First-principles data

We ran DFT-PBEsol on Al3As2Sb [I-4m2, no. 119] and found that its bulk modulus is 65 GPa.
We ran PET-OMAD-S (machine-learned potential) on Cu3Ti [Pmmn, no. 59] (ε_[010] = -1%, uniaxial) (remark: without LO-TO splitting) and found that its highest zone-center phonon is 270 cm-1.
When A15 PtTi3 is calculated with SCAN (remark: doubtful: it includes the strain energy of another functional's geometry), the formation energy is -0.85 eV/atom.
When Ag2BaO4Sn [I222, no. 23] is calculated with HISS, the calculated smallest direct gap is 2.908 eV.